Within DFT (PBE), Rb2Na2PBr (space group P4mm) (remark: without LO-TO splitting) is found to have a top zone-centre optical mode of 235 cm⁻¹. ordered Ge0.25Si0.75 (space group Cmcm) (+4.5% strain along [001], no Poisson relaxation) was studied in r2SCAN meta-GGA, where its calculated E_gap equals 0.45 eV.